Crystal	Space group	Case	Method	Remark	Result
MnP-type PW	-	phosphorus-site bromine, 1 out of 16	r²SCAN	-	density of states within about 0.4 eV of the Fermi level 0.495 states/eV per atom
BiGa2Ge	I-42d	-	r2SCAN-L	-	calculated band gap 0.0 eV
Mo3TaTi2	-	(110) thin film, ca. 9 Å thick, outermost titanium exchanged for niobium	GGA-PBEsol	-	mean distance to the nearest neighbour 2.650 Å; height between the outermost atoms 6.674 Å; distance from a replaced site to the nearest atom of the rest of the film 2.666 Å
N3U2(0001)	P-3m1	film thickness 5.7 Å	r²SCAN	-	net moment 0.6 μB/atom
La2PdPt3Sn2(11-20)	P3m1	film thickness 6.9 Å	HSE	-	calculated band gap 0.0 eV
Ca4MgAu	F-43m	-	GAM	doubtful: it includes the strain energy of another functional's geometry	energy of formation -0.2 eV/atom
ordered In0.75Ga0.25As0.5Sb0.5	Pmm2	-	MACE-MPA-0 (machine-learned potential)	-	volume 31 Å³/atom
Ag4CaLaMg2	R-3m	neutral silver-on-calcium antisite, 32 atoms per supercell, pure elements as reference	vdW-DF2	doubtful: it includes the strain energy of another functional's geometry	defect formation energy 1.2 eV
As4Bi12S23Sb	Cm	-	GGA-PBEsol	doubtful	largest spin moment on one atom 0.048 μB
BFeTa(10-10)	P-62m	film thickness 5.1 Å	GGA-PBEsol	-	net moment 0.2 μB/atom
Ge3Ir4La2Rh	C222	iridium-site silver (site 1 of 3), 1 out of 12	r²SCAN	-	density of states within about 0.4 eV of the Fermi level 0.594 states/eV per atom
CoHf6Pd2(010)	Amm2	film thickness 13.7 Å	HSEsol	-	work function 4.3 eV
AgPt4(001)	C2/m	film thickness 17.9 Å	GGA-PBEsol	-	density of states within about 0.2 eV of the Fermi level 1.489 states/eV per atom
Na3POS3	Cmc21	neutral H interstitial, 32-atom cell	GW (G0W0 from r2SCAN)	doubtful	calculated widest gap near the Fermi level 2.284 eV
AsCu3Te4(110)	Pmn2_1	film thickness 10.9 Å	r2SCAN+SOC	-	work function 5.2 eV
BiBrMnS2(100)	C2/m	film thickness 18.7 Å	GGA-PBEsol	not the ground state	net moment 1.0 μB/atom
Rh4CuAl3	Pmmm	neutral Cu-on-Al antisite (14-fold site), 32-atom cell, from the pure elements	r²SCAN	-	defect formation energy 2.5 eV
LaPt2Y(010)	Amm2	film thickness 11.5 Å	r2SCAN+SOC	-	surface energy 1.3 J/m2
antiperovskite Sr3NSb	Pm-3m	-	DFT-LDA	-	longitudinal speed of sound in a polycrystal 4.795 km/s; transverse speed of sound in a polycrystal 2.973 km/s; elastic Debye temperature 329.0 K
CHfSZr	P-3m1	neutral sulfur-on-carbon antisite (next to 6 Zr), calculated in a cell of 32 atoms	GGA-PBEsol	-	density of states within about 0.4 eV of the Fermi level 0.270 states/eV per atom
Al3Ca3Sn2Zn	P-62m	-	GGA-PBEsol	-	lowest optical phonon at the zone centre (negative if imaginary) 88.53 cm⁻¹
AgAl2Au2La	P-3m1	-	HISS	-	density of states within about 0.2 eV of the Fermi level 0.395 states/eV per atom
CrRh3	Pm-3m	chromium-site molybdenum, 1 out of 8	DFT-LDA	-	density of states within about 0.4 eV of the Fermi level 1.062 states/eV per atom; spin polarisation near the Fermi level 32.69 %; net spin moment of the cell 8.745 μB; largest spin moment on one atom 1.716 μB
CMoS	Cmc2_1	sulfur-site phosphorus, 1 out of 12	r²SCAN	doubtful: it includes the strain energy of another functional's geometry	substitution energy -0.5 eV
Bi2In3Sr2(110)	C2/m	film thickness 4.7 Å	GGA-PBEsol	-	calculated band gap 0.0 eV
CdSn5Se6	C2/m	(010) surface, 18.8 Å film	r²SCAN	-	surface energy 0.3 J/m2
Ca3PdZn8	C2/m	Cd substituting for Ca (16-fold site), 1 in 9	GGA-PBEsol	-	density of states within about 0.4 eV of the Fermi level 0.388 states/eV per atom
Au4Ge3Sr2Zn	P-4m2	-	GAM	-	density of states within about 0.4 eV of the Fermi level 0.411 states/eV per atom
CGaTi2	R3m	carbon-site nitrogen, 1 out of 7	HSE	-	density of states within about 0.4 eV of the Fermi level 0.271 states/eV per atom
EuGe2Rh2(100)	I4/mmm	film thickness 4.1 Å	GGA-PBEsol	-	surface energy 1.6 J/m2
AgCo2Cu	Cm	neutral cobalt-on-copper antisite, calculated in a cell of 36 atoms	r2SCAN+rVV10	-	density of states within about 0.4 eV of the Fermi level 0.604 states/eV per atom; spin polarisation near the Fermi level -57.63 %; net spin moment of the cell 35.11 μB; largest spin moment on one atom 2.001 μB
ordered Sc2CuGa0.5Al0.5	R-3m	aluminum-site zinc, 1 out of 4	GGA-PBEsol	-	substitution energy 0.2 eV